NiNb2O6 (space group Pbcn), neutral Nb vacancy, Nb-rich; r²SCAN+U; formation energy: 14.12 eV
BaCu₂O₂ (space group I4₁/amd, no. 141), V_Cu⁰, Cu-rich limit; r²SCAN; formation energy: 1.10 eV
SrTi(PO₄)₂ (space group C2/c, no. 15), V_Sr⁰, Sr-rich limit; r²SCAN; formation energy: 12.03 eV
TiO(SO₄) (space group C2/c, no. 15), V_S⁰, S-rich limit; r²SCAN; formation energy: 8.63 eV
CaRhSn₂ (space group Cmcm, no. 63), V_Rh⁰, Rh-rich limit; r²SCAN; formation energy: 1.82 eV
Tb₂BiO₂ (space group I4/mmm, no. 139), V_O⁰, O-rich limit; r²SCAN; formation energy: 6.48 eV
beta-TeO₂ (space group Pbca, no. 61), V_Te⁰, Te-rich limit; r²SCAN+rVV10; formation energy: 5.54 eV
LN-type ZnTiO₃, V_O⁰, O-rich limit; r²SCAN; formation energy: 5.41 eV
C₁₀H₁₄Cl₄CoN₄ (space group C2/c, no. 15), V_N⁰, Wyckoff position 8f (0.17, 0.38, 0.96), in the N-rich limit; r²SCAN+rVV10; formation energy: 4.06 eV
BaIn₂(P₂O₇)₂ (space group C2/c, no. 15), V_Ba⁰, Ba-rich limit; r²SCAN; formation energy: 11.72 eV
NbPd₉Cu₂ (space group P4/mmm, no. 123), V_Nb⁰, Nb-rich limit; r²SCAN; formation energy: 2.80 eV
Ca2Pd2Ga (space group C2/c), neutral Pd vacancy, Pd-rich; r²SCAN; formation energy: 2.01 eV
Ca₃Al₃SbSi₂O₁₄ (space group P321, no. 150), V_Al⁰, Al-rich limit; r²SCAN; formation energy: 13.30 eV
CaFe₃Ti₄O₁₂ (space group Im3̄, no. 204), V_Ca⁰, Ca-rich limit; r²SCAN+U; formation energy: 5.85 eV
vacancy-ordered double perovskite K₂PdCl₆ (space group Fm3̄m, no. 225), V_Cl⁰, Cl-rich limit; r²SCAN; formation energy: 1.11 eV
BaPdS2 (space group Cmcm), neutral S vacancy, S-rich; r²SCAN+rVV10; formation energy: 2.24 eV